First-principles data

crystal & symmetry & method & remark & energy of mixing ΔE_mix (reference states: Sn₂Ge₂Se₃Te and Sn₂Ge₂S₃Te, both in space group Pm) [meV per atom] \\
\hline
Sn₂Ge₂Se₂STe & Pm, no. 6 & PET-MAD-S 1.6 (machine-learned potential) & doubtful: it includes the strain energy of another functional's geometry & -1.254 \\